Calculated properties

[r2SCAN] wurtzite ZnO co-doped with Na (4.17% of cation sites) and Y (4.17% of cation sites), zero stress, one Zn44Na2Y2O48 special quasirandom structure (SQS) (remark: not checked against measurements): unit-cell parameter a = 3.277 Å, lattice parameter c = 5.215 Å
[LDA] calcium-doped tetragonal ZrO2 (space group P42/nmc) with Ca on 3.12% of its cation sites and compensating vacancies on 1.56% of its O sites, lattice-matched to the polar phase's (001) plane under -3% biaxial strain, own minimum-energy orientation, cation disorder from a single Zr31CaO63 SQS (remark: not checked against measurements): short lattice constant of the pseudocubic cell = 4.869 Å, length of the middle pseudocubic axis = 5.058 Å, longest pseudocubic axis = 5.148 Å
[rev-vdW-DF2] adsorbed B2 on Si-terminated tetragonal WSi2(112) (remark: this method missed its lab check): ΔEf [BH3(g)/H2(g) reference] = -1.21 eV
[r2SCAN] a-InGaZnO (In:Ga:Zn = 5:1:6), O atom (bonded to 3 In and 1 Zn; 2.68 Å from the defect) at interstitial H (charge -1; as H on metal; nearest metals In at 1.8 Å, Zn at 2.2 Å, Zn at 2.5 Å, Zn at 3.2 Å and In at 3.3 Å) (remark: such values missed their lab check; a learned potential made the glass; usually not the lowest form at this charge): ¹⁷O QCC (C_Q) = 2.23 MHz, η (EFG) = 0.50
[HSE06 on r2SCAN geometries] a-InGaZnO (In:Ga:Zn = 1:1:4), In atom (bonded to 6 O; 3.64 Å from the defect) at an O vacancy (charge 0; the missing O was bonded to 1 Ga and 2 Zn; nearest metals Zn at 1.5 Å, Ga at 1.6 Å, Zn at 1.8 Å, Zn at 3.4 Å and In at 3.6 Å) (remark: such values missed their lab check, which had only other elements; a learned potential made the glass): ¹¹⁵In NMR quadrupolar coupling parameter C_Q = -177 MHz
[scalar-relativistic r2SCAN] an isolated pair of neutral Ne and Lu atoms, lowest electronic state found, spin-unrestricted: S² expectation value at an internuclear distance of 3.25 Å = 0.89
[r2SCAN] a-In-Zn-O (cation ratio In:Zn = 1:3), O atom (bonded to 1 In and 3 Zn; 3.83 Å from the defect) at interstitial H (charge +1; as a hydroxyl; nearest metals Zn at 2.2 Å, Zn at 2.3 Å, In at 2.7 Å, In at 2.8 Å and Zn at 2.9 Å) (remark: not checked against measurements; a learned potential made the glass; without the cell's charged background, about 0.2 eV higher per unit of positive charge; with the core hole its sign may differ): O 1s binding energy shift in the initial-state approximation, relative to the O mean in the pristine film = 0.16 eV, defect-induced initial-state shift in the O 1s binding energy of the same atom = 0.05 eV
[HSE06] monoclinic HfO2, P substituting for Hf, charge 0, spin 1/2, about C1 symmetry, nucleus: O with 1 P at 1.59 Å and 2 Hf at 2.19 to 2.22 Å, 1.59 Å from the atom with the most spin (remark: this charge is never the stable one): smallest-magnitude principal value of the ¹⁷O hyperfine tensor = -8.27 MHz, oxygen-17 hyperfine interaction tensor eigenvalue with the middle absolute value = -8.86 MHz, principal component of A(¹⁷O) with the largest absolute value = -50.8 MHz, core correction A1c to the ¹⁷O Fermi-contact hyperfine coupling = 11.0 MHz
[harmonic transition-state theory on rev-vdW-DF2] reaction Rh(Me-amd)(CO)2* + O* → Rh(Me-amd)(CO)* + CO2* on Rh(111), Me-amd: N,N'-dimethylacetamidinate (remark: this method missed its lab check on barriers; the saddle is only one stage's, and another may be higher; DFT didn't follow the whole path): base-10 logarithm of the per-site forward rate constant in s⁻¹ at 200 °C and unit coverages = -3.4, base-10 logarithm of the per-site forward rate constant in s⁻¹ at 300 °C and unit coverages = -0.4, base-10 logarithm of the per-site forward rate constant in s⁻¹ at 400 °C and unit coverages = 1.7, log10 of the reverse rate constant in s⁻¹ at 300 °C, per site at unit coverages = 2.3
[r2SCAN+rVV10] hydroxylated wurtzite ZnO(0001) with 5.6 bridging OH per nm², in which 3.7 OH per nm² have been swapped for Br, 1.08 nm² surface cell (remark: the polar slab has an unscreened field): ΔE_vac vs. the unmodified surface (referenced to the potential deep in the slab) = 2.35 eV
[HSE06 ΔSCF on r2SCAN+rVV10 geometries] OH-terminated anatase TiO2(001) (4.7 terminal OH nm⁻²), C atom (in C4H12N, which has no bond to the surface; bonded to 2 H and 2 C; one of 2 alike) of reacted BuNH2 (turned into C4H12N (with H from the slab, with no bond to the surface)), coverage = 0.78/nm2 (remark: the real surface's full reconstruction is left out; other products may be lower): C 1s BE (vs. E_vac of the adsorbate-free surface, one-point calibration to experiment) = 290.68 eV
[RPBE//rev-vdW-DF2] AlBr2I on the Al-terminated (110) surface of Al3Ta (remark: the same calculation in rev-vdW-DF2 missed its lab check on binding energies): G_ads (harmonic), 10 Pa, 200 °C = -0.16 eV, G_ads (harmonic), 10 Pa, 300 °C = 0.11 eV, G_ads (harmonic), 10 Pa, 400 °C = 0.38 eV
[r2SCAN on r2SCAN+rVV10 geometries] silicon-rich hydrogenated amorphous silicon nitride (SiN:H) with 13% H (modelled as Si52N56H16), reaction Si-N + H2 → Si-H + H-N of one molecule with one Si-N bond, at one 1.71 Å bond picked as typical, with the attacked Si bonded to 4 N, and the leaving N to 3 Si at angles of 105° and 117° to the bond (remark: barely checked against measurements; the glass is a bond-switching model; other bonds change too; probably about 0.2 eV too low, to judge by coupled cluster on molecules; the attacked bond doesn't fully break): TS energy (relative to the isolated molecule and bare glass) = 2.40 eV, activation energy Ea from the lowest-energy pre-reaction state at the bond = 2.36 eV
[PBEsol] wurtzite AlN co-doped with Ca (8.33% of cation sites) and Ti (8.33% of cation sites), zero stress, single Al40Ca4Ti4N48 SQS, monodomain state (remark: not checked against measurements): elastic constant C11 = 316 GPa, elastic constant C12 = 136 GPa, elastic constant C13 = 116 GPa, elastic constant C33 = 272 GPa, elastic constant C44 = 94 GPa
[r2SCAN+rVV10] pseudomorphic Zn/ML-WS2, where ML denotes a single layer of WS2 (remark: this method missed its lab check on wetting): per-atom energy of deposited monolayer 1 relative to the unstrained bulk metal (negative if the film wets the substrate) = 0.98 eV, ΔE per atom for adding monolayer 2 from unstrained bulk metal = 0.27 eV, ΔE per atom for adding monolayer 3 from unstrained bulk metal = 0.21 eV, surface energy change Δγ at 1 ML, with the film metal referenced to its bulk = 1.81 J/m², mean adatom binding energy in the first ML, gas-phase atom reference (positive = bound) = 0.70 eV
[r2SCAN] W (#229), Cd solute atom at an W lattice site, coherent TB on (112),: QTAIM charge of Cd in the site adjacent to the fault plane = -0.12 e, shortest interatomic distance from Cd at the site adjacent to the fault plane (closest site) = 2.798 Å, QTAIM charge of Cd at a site remote from the fault = -0.12 e, dNN(Cd) far from the fault = 2.805 Å, relaxation volume at a bulk-like site far from the fault plane = 2.6 Å³